Calculated properties

[r²SCAN] Cu2(PO4)F(001) surface in C2/c, terminated by half a layer of Cu over OF, 2 O, Cu, O, P, P, O, Cu, 2 O, OF, 2 Cu and OF: bulk CBM minus lowest unoccupied surface-state energy = 0.38 eV, scalar surface stress ½ Tr f (positive if tensile) = 0.3 N/m
[r²SCAN+rVV10 with HSE06 band edges] AgBi2Se3Cl in P21/m, Bi vacancy, crystallographic site 2e, x/a = 0.19, y/b = 0.25, z/c = 0.93: (−3/+1) level relative to the valence band maximum = 0.42 eV, (−3/+1) level's depth below the conduction band minimum = 0.68 eV